DFT results

## HfCoZn [Imma], (011) surface, slab: large
r2SCAN results
fluorine adsorption energy calculated with the r²SCAN functional: -3.143 eV

## Zn2Si2SbAs3 [C2]
HSE06 results
calculated energy gap: 1.39 eV

## Sc2CuSi2 [C2/m]
r2SCAN results
G-modulus: 75 GPa
Young's modulus: 184 GPa

## NaGeTe2 [P-1]
G0W0 with spin-orbit coupling results
calculated energy gap: 1.53 eV

## HfZr₂O(103) slab [Pnna]
r²SCAN+rVV10 results
workfunction: 3.70 eV

## CrAl35As18P18 [Pm]
r²SCANh results
formation energy from the elements: -0.68 eV/atom

## CaPdCu(001) slab [Imma]
r2SCAN results
workfunction: 3.14 eV

## Ba3V2O8 [R-3m]
HSE06 results
ν of the strongest IR band at the HSE06 level: 803 1/cm
maximum IR mode intensity calculated with HSE06: 4782 km/mol per formula unit
HSE06 total integrated infrared absorption intensity per unit volume: 45.69 km/mol per Å³
HSE06 IR intensity ratio I_max/ΣI: 51 %
HSE06 maximum zone-center phonon frequency without the non-analytical term correction: 899 1/cm

## PbTeSe₃ [P2₁/c]
HSE06 results
calculated energy gap: 1.47 eV

## InGa7Sb8 [F-43m], interstitial C
r²SCAN+rVV10 results
binding energy (BE) of one additional C atom: -4.44 eV
excess volume of the cell with one added C atom over the pristine cell: 24.0 Å3
ΔM_tot of the cell on adding one C atom: 0.00 μ_B

## Ta₁₁V₄ [P4₂/mnm]
r2SCAN results
G-modulus: 69 GPa
Young's modulus: 185 GPa

## Sr₂CaP₂ [Cmc2₁]
r2SCAN results
cell volume per atom: 30.1 Å^3/atom

## HoVO3 [Pnma]
r²SCAN+rVV10 results
remark: or more
magnitude of the exchange splitting of the valence band edge: 3 eV

## BaZn2O3 [Cmc21]
HSE06 results
calculated smallest valence-to-conduction band separation at the same k-point: 3.54 eV
crystal density: 5.81 g cm⁻³
energy above the lowest-energy combination of other phases: 9 meV/atom

## Bi₈Se₉ [R-3m]
r²SCAN+D4 results
elongation of the Wulff shape: 1
flatness of the equilibrium crystal shape: 3.43
percentage of total facet area from the dominant form in the equilibrium morphology: 63 %
⟨γ⟩_Wulff: 0.26 J m-2
5 nm particle formation energy: -0.302 eV/atom
particle sphericity from the Wulff construction: 0.71

## CaB₂C₆ [Fmm2]
r²SCAN+rVV10 results
cell volume per atom: 11.3 Å^3/atom

## Au₃Sn(110) slab [I4/mmm]
RPBE results
adsorption energy of atomic hydrogen at the GGA-RPBE level: 0.39 eV

## Sr₃Nb₂O₇(110) slab [I4/mmm]
r2SCAN results
E_surf: 1.18 J m-2

## Pd₂Se₃(100) slab [Pmmn], slab: large
r2SCAN results
carbon adsorption energy calculated with the r²SCAN functional: 3.53 eV

## PtGe₂(101) slab [Pnnm]
RPBE results
E_surf: 0.54 J m-2

## K₂In₂B₂P₄O₁₆(OH)₂ [P-1]
r2SCAN results
net magnetization: 0.00 μB/atom

## LaYSe₃ [Pnma]
r2SCAN results
formation energy from the elements: -2.27 eV/atom

## WMn₃Ni₁₂ [Im-3m]
r2SCAN results
maximum local magnetic moment: 3.67 μ_B
saturation magnetization: 1.07 T
magnitude of the spin polarisation of the Fermi-level density of states: 36 %
lowest energy among non-FM spin configurations, referenced to FM: 39 meV per magnetic atom

## Zr₂CuSi₂(112) slab [C2/m]
r2SCAN results
workfunction: 4.30 eV